GaN, beryllium–vacancy defect pair (Be_Ga–V_Ga), charge -2, spin 1, about C1 symmetry, nucleus: Ga with 4 N at 1.92 to 1.99 Å, 3.74 Å from the atom with the most spin | r2SCAN on HSE06 geometries | quadrupole coupling eQVzz/h of ⁶⁹Ga 20.3 MHz | net spin on the atom (in its Voronoi cell) -0.007 electrons